Simulation summary

Task: estimate the GGA-PBEsol result for the band of the rock of CH3 bonded to N (mixed with the antisymmetric N-C stretch of CH3 bonded to N; the 3rd highest in wavenumber of 3 such; 6 modes per cell) at the reacting site after the step O-H* + HfCp(NMe2)3 → O-Hf(NMe2)3* + CpH on low-cristobalite SiO2(101) (single-silanol coverage: 4.9 nm⁻²) (simulation cell of 1.6 nm²) (remark: not checked against measurements; the product may have lower forms).
Answer: integrated IR absorption intensity per cell, polarised along the surface normal 90 km/mol